CaMgTaN3 [C2] | HSE06 | calculated band gap 2.47 eV
BaSr₃In₄As₂P₂ [Cm], (2,2) superlattice | LDA | calculated band gap 0.00 eV
MoRuSi [P6̄m2] | r2SCAN | calculated band gap 0.00 eV
CrTi₂HfC₂N₂ [Cm], (4,4) superlattice | PBEsol | density 7.916 g/cm³ | mean distance to the nearest neighbour 2.076 Å | lattice constant a 9.983 Å | lattice constant b 3.066 Å | lattice constant c 10.53 Å | β of the conventional cell 100.0 °
CsRbCu2SSe [Amm2], 1 + 1 superlattice | r2SCAN (remark: doubtful) | hole mass (harmonic mean over directions) 0.594 m_e
CoSiGe [P4/mbm], (1,1) superlattice | r2SCAN | volume 12.8 Å³/atom
Hf₂CoNi [P2₁/m] | MACE-MPA-0 (machine-learned potential) | shear modulus (Hill average) 45.75 GPa | Young's modulus (Hill average) 123.8 GPa | Poisson's ratio (Hill average) 0.353 | longitudinal speed of sound in a polycrystal 4.066 km/s | transverse speed of sound in a polycrystal 1.936 km/s | elastic Debye temperature 256.6 K
BaAuP [I-4m2] | HSE12s | calculated band gap 0.00 eV